LDA gives ordered Cd0.5Zn0.5Se (11-20) (No. 156) (6.3 Å film) a surface energy of 0.42 J/m².

PBEsol predicts that the (001) facet of Ta (elemental tantalum) (No. 229) (16.6 Å film) (remark: doubtful: it includes the strain energy of another functional's geometry) has a surface energy of 2.77 J/m². Experiment gives Ta (Im-3m) a mean surface energy of 2.5 J/m² (at the melting point).

PET-MAD-S 1.6+D3(BJ) (machine-learned potential) predicts that the (11-20) facet of NaYF4 (sodium yttrium tetrafluoride) (No. 166) (7.7 Å film) has a surface energy of 0.74 J/m².

r2SCAN+D3(BJ) predicts that ordered Cd0.6Zn0.4S (010) (No. 8) (6.0 Å film) (remark: doubtful: it includes the strain energy of another functional's geometry) has a surface energy of 0.62 J/m².

PET-OMat-S+D3(BJ) (machine-learned potential) gives ordered HgSe0.4Te0.6 (100) (No. 5) (20.5 Å film) a surface energy of 0.37 J/m².

PBEsol gives LaAu2 (10-11) (No. 191) (13.5 Å film) a surface energy of 0.85 J/m².

PBE+D3(BJ) gives ordered Si1.5Ge0.5C (010) (No. 9) (5.0 Å film) (remark: doubtful: it includes the strain energy of another functional's geometry) a surface energy of 1.69 J/m².

MEAM (force field) gives CoPt (001) (No. 51) (13.7 Å film) a surface energy of 2.07 J/m².

PBE predicts that CoNiGeSi (010) (No. 26) (17.7 Å film) has a surface energy of 1.90 J/m².

r2SCAN+D3(BJ)-ATM gives ordered GaP0.2As0.8 (11-20) (No. 160) (4.0 Å film) (remark: doubtful: it includes the strain energy of another functional's geometry) a surface energy of 0.67 J/m².

PBE+D3 predicts that L12 LiAl3 (111) (20.9 Å film) (remark: doubtful: it includes the strain energy of another functional's geometry) has a surface energy of 1.11 J/m².

Buckingham (force field) gives rutile titanium(IV) oxide (100) (7.0 Å film) a surface energy of 2.09 J/m². In the lab, TiO2 (rutile, P42/mnm) shows a mean surface energy of 2.2 J/m² (surface enthalpy).

PBE predicts that ordered Hg0.5Zn0.5O (110) (No. 65) (12.2 Å film) has a surface energy of 0.23 J/m².

PET-OMat-S (machine-learned potential) predicts that ordered Ta0.5Nb0.5P (010) (No. 8) (8.3 Å film) has a surface energy of 2.64 J/m².

LDA predicts that the (0001) surface of ilmenite-type ZnSnO3 (R-3) (14.3 Å film) (remark: doubtful: it includes the strain energy of another functional's geometry) has a surface energy of 0.51 J/m².

PBE gives the (110) surface of Ti2PdZn (P4mm) (9.0 Å film) a surface energy of 1.59 J/m².

non-SCC DFTB (tight binding) predicts that C2Si (11-20) (No. 156) (7.3 Å film) has a surface energy of 2.11 J/m².

PBE gives InGa2As3 (100) (No. 44) (6.1 Å film) a surface energy of 0.54 J/m².

MACE-MPA-0 (machine-learned potential) gives Al4GeO8 (001) (No. 12) (22.7 Å film) a surface energy of 1.27 J/m².

PET-MAD-S 1.6+D3(BJ) (machine-learned potential) gives SrCaSbI (110) (No. 123) (16.5 Å film) a surface energy of 0.38 J/m².

SevenNet-0 (machine-learned potential) gives the (101) facet of Bi2O2Se (bismuth oxyselenide) (No. 139) (7.5 Å film) a surface energy of 0.35 J/m².

revPBE gives CaCo2P2 (100) (No. 139) (5.8 Å film) (remark: doubtful: it includes the strain energy of another functional's geometry) a surface energy of 1.39 J/m².

PBEsol predicts that the (001) facet of Au (gold) (No. 225) (10.2 Å film) has a surface energy of 1.20 J/m². Experiment gives Au (Fm-3m) a mean surface energy of 1.4 J/m² (solid-vapor).

PET-OMat-S (machine-learned potential) gives Li2AgP (0001) (No. 194) (15.2 Å film) a surface energy of 0.44 J/m².

PET-OMAD-S (machine-learned potential) predicts that the (11-20) surface of Zn2SeTe (P3m1) (4.1 Å film) has a surface energy of 0.25 J/m².

MS2 gives α-titanium (0001) (No. 194) (9.2 Å film) (remark: doubtful: it includes the strain energy of another functional's geometry) a surface energy of 2.28 J/m². In the lab, Ti (P63/mmc) shows a mean surface energy of 1.7 J/m².

PBEsol predicts that the (001) surface of rock-salt ScN (Fm-3m) (11.3 Å film) (remark: doubtful: it includes the strain energy of another functional's geometry) has a surface energy of 1.38 J/m².

PET-MAD-S 1.6 (machine-learned potential) predicts that ordered W0.5Mo0.5Si2 (110) (No. 67) (5.9 Å film) has a surface energy of 2.51 J/m².

r²SCAN predicts that L11 PtCu (11-20) (9.6 Å film) (remark: doubtful: it includes the strain energy of another functional's geometry) has a surface energy of 2.08 J/m².

rigid-ion Morse (force field) gives the (100) surface of MgGeO3 (C2/m) (6.2 Å film) a surface energy of 0.68 J/m².

LDA predicts that the (010) surface of NaSc2AgO4 (C2/m) (6.4 Å film) (remark: doubtful: it includes the strain energy of another functional's geometry) has a surface energy of 1.44 J/m².

PBE gives ordered Hf0.5Ti0.5Ge (010) (No. 38) (7.7 Å film) a surface energy of 1.58 J/m².